Relaxed structures from a DFT study of interstitial H near the interface of Al2O3 on In-terminated InP(001)

They can include metastable forms and reference structures, such as a clean host or a free molecule. Learned potentials proposed many of the starting structures, and made any amorphous part.

A periodic cell (Al116H5In112O196P96, net moment 1 μB), relaxed in HSE06:
525
Lattice="11.8136 11.8136 0 -11.8136 11.8136 0 0.3338 0.4991 31.6408" pbc="T T T"
In -5.385 5.711 0.013
In -5.384 17.526 0.013
O -3.946 10.818 0.105
O 7.867 10.817 0.104
In -11.301 11.946 0.074
In 0.513 11.946 0.075
In -2.836 3.062 0.153
In 2.743 3.323 0.234
In -0.322 6.307 0.172
In -2.835 14.876 0.152
In 2.745 15.134 0.234
In -0.324 18.123 0.172
In -5.743 11.84 0.437
In 6.07 11.84 0.435
In -2.898 9.22 0.898
In 8.916 9.221 0.899
In -8.88 9.091 0.98
In 2.934 9.092 0.982
P 4.516 4.747 1.569
P 4.516 16.559 1.569
P -1.528 4.65 1.7
P -4.398 13.584 1.706
P 7.415 13.583 1.706
P -1.528 16.464 1.7
P 1.542 1.713 1.823
P 1.361 7.42 1.846
P -4.498 7.478 1.776
P 7.316 7.479 1.777
P 1.542 13.526 1.823
P 1.361 19.234 1.846
P -1.181 10.766 1.861
P 10.633 10.767 1.861
P -7.268 10.63 2.044
P 4.546 10.631 2.044
In -5.914 15.08 3.15
In 5.9 15.08 3.15
In 0.007 3.198 3.186
In 3.06 6.077 3.222
In -2.847 12.116 3.207
In 8.967 12.116 3.207
In 0.006 15.012 3.186
In 3.06 17.891 3.221
In -2.965 6.091 3.26
In 0.043 9.111 3.318
In -2.965 17.904 3.26
In 0.043 20.925 3.318
In -5.837 8.986 3.367
In 5.976 8.987 3.367
In -8.84 12.143 3.384
In 2.973 12.143 3.384
P -1.447 1.775 4.749
P -4.433 4.639 4.742
P 1.54 4.625 4.688
P -1.454 7.584 4.72
P -4.317 10.57 4.687
P 7.497 10.57 4.688
P -7.28 13.592 4.746
P -1.446 13.589 4.749
P 4.534 13.592 4.747
P 1.54 16.439 4.688
P -4.433 16.453 4.742
P -1.454 19.398 4.72
P -7.392 7.586 4.785
P 4.421 7.586 4.785
P -10.265 10.563 4.794
P 1.548 10.563 4.793
In 0.028 0.254 6.195
In -2.931 3.204 6.229
In 3.001 3.193 6.216
In -5.871 6.127 6.229
In 0.071 6.127 6.168
In 5.943 6.127 6.229
In -2.891 9.091 6.203
In 8.923 9.091 6.203
In -5.818 12.041 6.172
In 5.996 12.041 6.173
In 0.028 12.068 6.194
In -2.931 15.017 6.229
In 3.001 15.007 6.217
In 0.071 17.94 6.168
In -8.812 9.101 6.27
In 3.002 9.101 6.27
P 1.524 1.711 7.682
P -1.42 4.677 7.674
P 4.467 4.661 7.705
P -4.386 7.628 7.678
P 1.511 7.606 7.694
P 7.428 7.628 7.678
P -7.305 10.59 7.686
P -1.428 10.574 7.679
P 4.508 10.59 7.686
P 10.386 10.574 7.68
P -4.38 13.513 7.699
P 1.524 13.524 7.682
P 7.434 13.514 7.699
P -1.42 16.49 7.674
P 4.467 16.475 7.705
P 1.511 19.419 7.695
In -2.893 6.158 9.145
In -2.893 17.971 9.145
In 0.045 3.19 9.154
In 2.997 6.14 9.166
In -5.854 9.099 9.166
In 0.036 9.094 9.156
In 5.959 9.098 9.166
In -2.896 12.041 9.167
In 8.917 12.041 9.167
In -8.809 12.052 9.155
In 3.005 12.052 9.155
In -5.859 15 9.163
In 0.045 15.003 9.154
In 5.955 15 9.163
In 2.997 17.953 9.167
In 0.036 20.908 9.157
P -1.415 1.704 10.641
P -4.371 4.682 10.621
P 1.504 4.684 10.637
P -1.422 7.614 10.647
P 4.49 7.6 10.637
P -4.373 10.565 10.644
P 1.506 10.581 10.626
P 7.44 10.565 10.643
P -7.342 13.534 10.637
P -1.415 13.518 10.641
P 4.471 13.534 10.636
P -4.371 16.495 10.62
P 1.504 16.497 10.637
P -1.423 19.428 10.647
P 4.491 19.413 10.637
P 1.506 22.394 10.626
In -2.884 3.214 12.086
In 2.984 3.208 12.088
In 0.045 6.144 12.147
In 5.984 6.145 12.132
In -2.908 9.077 12.115
In 2.965 9.064 12.058
In 8.905 9.077 12.114
In 0.044 12.041 12.146
In 11.857 12.041 12.146
In -5.835 12.077 12.095
In 5.979 12.076 12.095
In -2.884 15.028 12.085
In 2.984 15.021 12.087
In 0.044 17.958 12.146
In 5.985 17.959 12.133
In 2.965 20.878 12.058
P -7.354 10.546 13.469
P 4.46 10.546 13.469
P 1.498 1.776 13.585
P -1.42 4.648 13.623
P 4.481 4.653 13.574
P -4.324 7.585 13.637
P 1.516 7.64 13.62
P 7.489 7.585 13.637
P -1.466 10.554 13.608
P 10.347 10.554 13.607
P -4.358 13.579 13.558
P 1.499 13.589 13.585
P 7.456 13.579 13.558
P -1.42 16.461 13.622
P 4.481 16.466 13.573
P 1.515 19.454 13.619
In -8.784 12.059 14.908
In 3.03 12.059 14.908
In 2.999 6.113 15.039
In -5.834 9.168 14.957
In 5.979 9.167 14.957
In 2.998 17.926 15.037
In -0.047 9.038 15.11
In -2.909 12.103 15.052
In 8.904 12.103 15.052
In -5.874 14.989 15.063
In 5.94 14.99 15.062
In -0.048 20.852 15.108
In 0.023 3.196 15.16
In -2.861 6.079 15.164
In 0.023 15.01 15.159
In -2.862 17.891 15.163
P 4.601 7.583 16.431
P 1.404 10.746 16.373
P -7.174 13.284 16.447
P 4.639 13.284 16.446
P 4.6 19.395 16.428
P 1.402 22.56 16.372
P -4.548 10.769 16.457
P 7.265 10.768 16.457
P 1.559 4.694 16.587
P -1.422 13.466 16.633
P 10.39 13.466 16.633
P -4.391 16.392 16.628
P 7.422 16.392 16.627
P 1.558 16.508 16.586
P -1.321 7.455 16.726
P -1.324 19.268 16.724
In 2.954 9.108 17.438
In 2.952 20.919 17.433
In -3.014 9.111 17.524
In 8.798 9.111 17.524
In -8.778 14.739 17.654
In 3.036 14.741 17.653
In -5.508 6.429 17.958
In 6.307 6.429 17.96
In 0.3 0.448 18.164
In 0.302 12.261 18.164
In -2.997 14.786 18.151
In 8.815 14.786 18.151
O 1.481 7.944 18.359
O 1.478 19.756 18.356
In 0.473 6.157 18.458
In -5.78 12.152 18.459
In 6.033 12.152 18.459
In 0.468 17.971 18.455
O -4.535 8.104 18.584
O 7.281 8.103 18.588
O 1.487 2.03 18.775
O 1.488 13.844 18.773
O -4.062 13.208 19.143
O 7.75 13.208 19.144
O -7.406 15.115 19.159
O 4.408 15.116 19.159
H -2.235 4.031 19.282
O -9.129 10.116 19.295
O 2.684 10.12 19.301
O -3.198 10.214 19.346
O 8.615 10.216 19.344
H -2.233 15.846 19.28
O 3.334 5.966 19.677
Al 1.306 8.989 19.747
O 3.337 17.781 19.675
Al 1.306 20.802 19.743
O -6.186 10.247 19.806
O 5.628 10.246 19.807
O -7.51 12.478 19.753
O 4.305 12.478 19.755
O 0.659 4.584 19.906
Al -4.688 9.281 19.91
Al 7.126 9.281 19.913
O 0.659 16.398 19.903
Al 4.556 4.804 20.005
O -0.394 9.341 20.008
Al 4.557 16.618 20.004
O -5.785 17.625 19.956
O 6.03 17.623 19.954
O -0.394 21.154 20.007
O -0.314 11.786 20.075
O 11.496 11.787 20.075
Al 1.088 2.908 20.239
Al 1.09 14.723 20.237
Al -1.733 10.64 20.322
Al 10.079 10.639 20.322
Al -7.854 10.829 20.317
Al 3.965 10.829 20.321
O -0.121 6.929 20.618
O -0.127 18.741 20.614
Al -7.466 14.027 20.746
Al 4.347 14.029 20.746
O -0.437 2.455 21.01
Al -3.885 13.222 20.957
Al 7.926 13.221 20.957
O -0.433 14.268 21.009
O 2.238 8.308 21.099
O -5.597 13.978 21.123
O 6.216 13.98 21.125
Al 3.04 18.595 21.149
O 2.233 20.119 21.097
O 2.56 2.914 21.229
Al 3.039 6.781 21.15
O 2.56 14.73 21.227
O -2.32 12.248 21.33
O 9.489 12.247 21.331
Al 0.392 5.48 21.392
O -4.685 8.208 21.37
O 7.12 8.213 21.375
Al 0.392 17.294 21.39
Al -5.654 6.694 21.527
Al 6.157 6.695 21.53
Al -0.873 8.324 21.497
Al -0.877 20.135 21.495
O -2.277 9.523 21.596
O -7.101 15.808 21.59
O 4.712 15.811 21.589
O -2.281 21.332 21.591
O -3.316 14.858 21.695
O 8.496 14.859 21.696
Al -0.474 12.595 21.787
Al 11.335 12.595 21.788
O -8.693 10.639 21.965
O 3.15 10.632 21.981
Al -1.594 3.24 22.137
O 2.057 5.625 22.134
O 4.497 6.882 22.135
O 7.267 11.95 22.143
O -4.54 11.952 22.143
Al -1.591 15.052 22.136
Al -5.159 15.469 22.124
Al 6.656 15.471 22.125
O 2.057 17.439 22.131
O 4.499 18.697 22.133
O -7.573 12.958 22.341
O 4.239 12.964 22.342
O -0.94 4.874 22.401
O -0.938 16.686 22.4
O -10.615 12.706 22.547
O 1.204 12.702 22.546
O -4.938 17.235 22.546
O 6.876 17.237 22.547
Al 3.018 4.057 22.592
O -1.984 7.372 22.631
Al 2.128 9.239 22.622
Al 3.019 15.873 22.591
O -1.988 19.183 22.629
Al 2.12 21.052 22.618
Al -3.376 8.551 22.672
O 0.311 9.034 22.681
Al -3.379 20.363 22.672
O 0.304 20.844 22.682
Al -5.9 12.864 22.815
Al 5.913 12.871 22.813
Al -2.895 11.508 23.007
Al 8.914 11.508 23.007
Al -9.003 12.118 22.992
Al 2.817 12.115 22.995
H -6.345 9.819 23.067
O -0.999 11.444 23.193
O 10.81 11.444 23.192
O -0.888 2.29 23.456
O -0.883 14.102 23.454
O -5.358 14.469 23.569
O 6.455 14.472 23.571
Al -1.619 6.009 23.652
Al -1.619 17.821 23.65
O 1.565 3.706 23.767
O 2.853 8.085 23.78
O -3.308 9.968 23.848
O 8.504 9.966 23.846
O 1.569 15.518 23.767
O 2.848 19.898 23.776
O 4.1 4.731 23.872
O 4.101 16.547 23.872
Al 0.979 2.023 23.954
Al 3.778 6.544 23.973
O -4.245 7.697 24.02
O 7.566 7.694 24.02
Al -0.077 10.206 23.972
Al 0.983 13.834 23.953
Al 3.779 18.361 23.974
Al -0.082 22.018 23.971
Al -4.643 6.009 24.245
O 1.753 10.313 24.226
O -3.031 12.91 24.16
O 8.777 12.908 24.162
Al -4.64 17.818 24.244
O 1.749 22.127 24.223
O -2.94 5.189 24.452
O -9.071 13.021 24.542
O 2.744 13.019 24.544
O -2.938 17 24.45
O -0.147 6.343 24.599
O -5.707 12.236 24.592
O 6.1 12.235 24.588
O -0.146 18.155 24.598
Al -4.533 13.539 24.795
Al 7.276 13.538 24.798
Al 1.133 5.088 24.867
O 5.272 6.832 24.861
Al 1.135 16.902 24.866
O 5.274 18.654 24.859
Al -1.581 13.456 25.113
Al 10.229 13.456 25.114
Al 2.364 8.953 25.242
Al 2.363 20.768 25.239
Al -3.673 8.952 25.286
Al 8.137 8.95 25.284
O 0.201 1.423 25.418
O 2.567 5.939 25.383
O -0.852 9.56 25.412
O 0.204 13.236 25.417
Al -6.831 16.36 25.39
Al 4.983 16.354 25.389
O -5.09 16.565 25.414
O 6.722 16.567 25.414
O 2.568 17.754 25.382
O -0.854 21.374 25.412
O -5.483 9.567 25.601
O 6.326 9.565 25.59
O -2.406 7.586 25.756
O -2.407 19.399 25.754
Al -3.36 4.13 25.907
Al -0.49 7.757 25.873
Al -3.358 15.943 25.907
Al -0.49 19.571 25.872
O -1.659 3.323 25.989
O -1.656 15.137 25.989
Al -6.438 8.161 26.054
Al 5.375 8.159 26.051
Al -5.766 11.245 26.07
Al 6.045 11.242 26.065
Al -8.167 13.203 26.061
Al 3.648 13.2 26.062
O -7.255 14.774 26.134
O 4.56 14.77 26.133
O -4.036 14.306 26.239
O 7.775 14.307 26.239
O 1.209 8.307 26.376
O 3.695 8.741 26.355
O 1.209 20.121 26.373
O 3.694 20.559 26.352
O 0.995 4.28 26.453
O -2.122 12.283 26.504
O 9.689 12.283 26.504
O 0.998 16.094 26.452
O -7.277 11.821 26.75
O 4.536 11.817 26.749
O -3.25 9.724 26.89
O 8.559 9.723 26.887
Al -1.575 10.52 26.883
Al 10.235 10.52 26.883
Al 0.712 0.976 27
O 4.46 5.321 27.011
Al 0.714 12.79 27.001
O 4.461 17.132 27.008
Al 2.579 5.084 27.139
Al 2.58 16.898 27.139
Al -0.441 3.592 27.247
O -0.754 6.538 27.205
Al -2.518 6.646 27.239
O -5.283 7.453 27.249
O 6.529 7.455 27.25
O 0.216 11.176 27.243
Al -0.438 15.406 27.247
O -0.753 18.352 27.204
Al -2.517 18.459 27.238
O 0.214 22.99 27.242
O -9.461 13.247 27.308
O 2.354 13.246 27.309
O -3.21 5.055 27.444
O -4.912 12.089 27.421
O 6.901 12.088 27.416
O -3.209 16.869 27.443
Al -3.425 13.11 27.6
Al 8.387 13.109 27.599
Al 2.568 8.083 27.742
Al 2.567 19.898 27.739
Al -7.042 15.459 27.892
Al 4.773 15.457 27.891
O -0.306 1.998 28.052
O 1.899 6.425 28.107
O -0.304 13.812 28.052
O 1.899 18.239 28.106
Al -4.17 8.865 28.25
Al 7.641 8.864 28.248
Al 5.521 6.326 28.265
Al 5.522 18.138 28.263
O 3.033 3.792 28.364
O -1.021 9.43 28.42
O 3.034 15.605 28.364
O -1.023 21.244 28.419
O 4.128 7.548 28.535
Al -6.457 12.181 28.539
Al 5.357 12.177 28.537
O 4.129 19.362 28.528
Al 0.247 6.136 28.561
O -5.732 9.679 28.638
O 6.079 9.681 28.636
O -6.963 13.895 28.634
O 4.852 13.892 28.631
O -5.693 16.443 28.642
O 6.121 16.441 28.641
Al 0.248 17.95 28.561
O -2.993 7.479 28.661
O -2.994 19.292 28.659
O -0.163 4.433 28.824
O 1.978 9.529 28.847
Al 0.387 10.371 28.773
O -3.291 14.503 28.755
O 8.523 14.502 28.754
O -0.161 16.247 28.824
O 1.977 21.343 28.844
Al 0.386 22.185 28.772
Al -8.781 13.739 28.937
Al 3.034 13.737 28.938
Al -3.967 16.076 28.914
Al 7.846 16.075 28.914
O -2.626 12.146 29.055
O 9.186 12.144 29.053
O -8.15 11.949 29.334
O 3.664 11.948 29.334
Al -1.168 13.04 29.426
Al 10.643 13.04 29.425
Al -6.662 8.549 29.562
Al 5.152 8.551 29.564
Al -1.818 8.405 29.673
O 8.466 9.551 29.75
Al -1.82 20.218 29.672
O -0.351 7.113 29.816
O -3.345 9.553 29.751
O -0.352 18.927 29.816
O -5.738 7.079 29.941
O 6.079 7.083 29.941
O -0.036 11.714 29.905
O -0.038 23.527 29.905
Al -8.81 10.504 29.958
Al 3.005 10.504 29.96
Al -3.799 11.211 29.986
Al 8.014 11.21 29.986
O -5.394 12.037 30.028
O 6.42 12.037 30.026
O 1.713 2.151 30.145
O 1.714 13.963 30.145
Al 0.549 3.495 30.18
Al 0.551 15.309 30.18
O -3.727 4.829 30.629
O -3.726 16.644 30.629
O -0.931 2.497 30.727
O -7.667 9.369 30.702
O 4.149 9.371 30.705
O -0.929 14.311 30.727
H -7.56 14.861 30.854
H 4.256 14.854 30.857
O 1.264 4.734 31.207
O 1.267 16.547 31.207
O -1.459 8.439 31.427
O -9.709 10.839 31.423
O 2.105 10.839 31.425
O -1.461 20.254 31.426
